Calculated properties

[LAK] Cs2VPbCl6 in Fm-3m, no. 225, lattice parameters set to Cs2VPbBr6 values: highest spin magnetic moment among all atomic sites = 2.669 Bohr magnetons
[MACE-MPA-0 (machine-learned potential)] Ba3Ti2SnO9 in Pmm2, no. 25, +3% axial strain in the [010] direction: mean atomic volume = 14.0 Å³/atom
[B3LYP] Sc2InGaN4 in P3m1, no. 156: calculated Eg = 2.75 eV
[r2SCAN meta-GGA] W2CrO9 in P4/mmm, no. 123: average DOS within approximately ±0.4 eV of the Fermi level = 0.354 states/eV per atom, highest spin magnetic moment among all atomic sites = 1.470 Bohr magnetons
[GGA-PBEsol] RuCo in Cmmm, no. 65: ρ_calc = 10.77 g/cm3, average nearest-neighbor distance = 2.507 Å, a-axis lattice constant = 2.691 Å, cell length b = 4.334 Å, c-axis length = 4.231 Å, d_min(Ru–any atom) = 2.507 Å
[GGA-PBE] ScNbTe2 in P-3m1, no. 164: a-axis lattice constant = 3.714 Å, c-axis length = 7.659 Å, ρ_calc = 7.133 g/cm3, average nearest-neighbor distance = 2.858 Å
[DFT-LDA] NaLiS2 in P63/mmc, no. 194, +2.25% isotropic strain within the (0001) plane: average electron effective mass = 0.38 m_e
[r2SCAN meta-GGA] NaLiNb2O6 in R3, -0.8% uniaxial strain along [0001]: a-axis lattice constant = 5.339 Å, c-axis length = 13.75 Å, ρ_calc = 4.574 g/cm3, average nearest-neighbor distance = 1.952 Å, shortest Na nearest-neighbour distance = 2.275 Å, maximum first-shell bond length around sodium = 2.480 Å
[PET-OMAD-S (machine-learned potential)] Ge7Si in Pmn21, no. 31: Voigt–Reuss–Hill shear modulus = 43.39 GPa, polycrystalline Young's modulus (Hill) = 107.8 GPa, isotropic Poisson ratio (VRH) = 0.243, hardness (Vickers, empirical estimate) = 6.552 GPa, isotropic aggregate VP = 5.062 km/s, polycrystalline shear wave velocity = 2.951 km/s
[GGA-PBEsol] Ga2NAs in R3m, no. 160: average DOS within approximately ±0.2 eV of the Fermi level = 0.089 states/eV per atom
[GGA-PBEsol] TaNbCo4 in P-6m2, no. 187: enthalpy of formation = -0.23 eV atom⁻¹
[GGA-PBE] TiSeTe, free-standing 2D crystal, lattice parameters set to HfSeTe values (remark: doubtful): work function φ = 4.94 eV